DFT results

r2SCAN meta-GGA gives Lu3Al5O12 [Ia-3d] a rms displacement along one axis at 298 K (Lu) of 0.059 Å, a rms displacement along one axis at 298 K (Al) of 0.057 Å and a rms displacement along one axis at 298 K (O) of 0.066 Å.
r2SCAN+rVV10 gives Ag3TaTe4 [P-43m] a rms displacement along one axis at 298 K (Ag) of 0.167 Å, a rms displacement along one axis at 298 K (Ta) of 0.114 Å and a rms displacement along one axis at 298 K (Te) of 0.144 Å.
r2SCAN meta-GGA gives La13Gd3O24 [C2] a rms displacement along one axis at 298 K (La) of 0.072 Å, a rms displacement along one axis at 298 K (Gd) of 0.068 Å and a rms displacement along one axis at 298 K (O) of 0.088 Å.
r2SCAN+U gives MnAsO4 [P2_1/c] a rms displacement along one axis at 298 K (Mn) of 0.083 Å, a rms displacement along one axis at 298 K (As) of 0.068 Å and a rms displacement along one axis at 298 K (O) of 0.091 Å.
r2SCAN+rVV10 gives GaI3 [P2_1/c] a rms displacement along one axis at 298 K (Ga) of 0.167 Å and a rms displacement along one axis at 298 K (I) of 0.186 Å.
r2SCAN meta-GGA gives Na2Se2O7 [P-1] a rms displacement along one axis at 298 K (Na) of 0.146 Å, a rms displacement along one axis at 298 K (Se) of 0.109 Å and a rms displacement along one axis at 298 K (O) of 0.140 Å.
r2SCAN meta-GGA predicts that Sr3SiP4 [Pnma] has a rms displacement along one axis at 298 K (Sr) of 0.102 Å, a rms displacement along one axis at 298 K (Si) of 0.088 Å and a rms displacement along one axis at 298 K (P) of 0.096 Å.
r2SCAN meta-GGA gives calcite-type GaBO3 [R-3c] a rms displacement along one axis at 298 K (Ga) of 0.057 Å, a rms displacement along one axis at 298 K (B) of 0.061 Å and a rms displacement along one axis at 298 K (O) of 0.064 Å.
r2SCAN meta-GGA gives HfRhBi [F-43m] a rms displacement along one axis at 298 K (Hf) of 0.067 Å, a rms displacement along one axis at 298 K (Rh) of 0.069 Å and a rms displacement along one axis at 298 K (Bi) of 0.068 Å.
r2SCAN+rVV10 gives Rb2MnSe2 [Ibam] a rms displacement along one axis at 298 K (Rb) of 0.159 Å, a rms displacement along one axis at 298 K (Mn) of 0.130 Å and a rms displacement along one axis at 298 K (Se) of 0.144 Å.
r2SCAN meta-GGA predicts that La2O2Te [P6_3/mmc] has a rms displacement along one axis at 298 K (La) of 0.073 Å, a rms displacement along one axis at 298 K (O) of 0.091 Å and a rms displacement along one axis at 298 K (Te) of 0.083 Å.
r2SCAN+rVV10 predicts that CdBeTe2 [I-42d] has a rms displacement along one axis at 298 K (Cd) of 0.127 Å, a rms displacement along one axis at 298 K (Be) of 0.114 Å and a rms displacement along one axis at 298 K (Te) of 0.102 Å.
r2SCAN+rVV10 predicts that orthorhombic CsCaI3 [Pnma] has a rms displacement along one axis at 298 K (Cs) of 0.218 Å, a rms displacement along one axis at 298 K (Ca) of 0.140 Å and a rms displacement along one axis at 298 K (I) of 0.193 Å.
r2SCAN meta-GGA predicts that Pd5AgP [P4/mmm] has a rms displacement along one axis at 298 K (Pd) of 0.083 Å, a rms displacement along one axis at 298 K (Ag) of 0.082 Å and a rms displacement along one axis at 298 K (P) of 0.079 Å.
r2SCAN+U gives Sr2InWO6 [P21/c] a rms displacement along one axis at 298 K (Sr) of 0.086 Å, a rms displacement along one axis at 298 K (In) of 0.061 Å, a rms displacement along one axis at 298 K (W) of 0.055 Å and a rms displacement along one axis at 298 K (O) of 0.091 Å.
r2SCAN meta-GGA predicts that La2NSeF [C2/m] has a rms displacement along one axis at 298 K (La) of 0.083 Å, a rms displacement along one axis at 298 K (N) of 0.088 Å, a rms displacement along one axis at 298 K (Se) of 0.110 Å and a rms displacement along one axis at 298 K (F) of 0.099 Å.